DFT results

compound & symmetry & method & result \\
\hline
Cs2RuTe3O12 & R-3m, #166 & r²SCAN shifted to the HSE06 gap & calculated E_onset − Eg 0.04 eV; direct absorption onset at α = 10 μm⁻¹ 2.90 eV; direct optical absorption coefficient α at λ = 589 nm 0.00 per μm; limiting efficiency of a 0.5-micrometre-thick solar cell based on the direct absorption spectrum 12.7 % \\
NaTlNpBr6 & P-31c, #163 & r²SCAN+rVV10 & calculated bandgap energy 1.46 eV \\
SrCa2Ag & Pnma, #62 & DFT (r2SCAN) & minimum calcium–silver bond distance d_min 3.13 Å; minimum strontium–silver bond distance d_min 3.23 Å \\
Sc3Cu4Sn2 & P-62m, #189 & DFT (r2SCAN) & 3d orbital population per Sc atom (occupied states) 1.9; mean energy of the filled scandium 3d states measured from the Fermi level -1.74 eV; 3d orbital population per Cu atom (occupied states) 9.7; mean energy of the filled copper 3d states measured from the Fermi level -3.03 eV; 5s orbital population per Sn atom (occupied states) 1.4; mean energy of the filled tin 5s states measured from the Fermi level -7.79 eV \\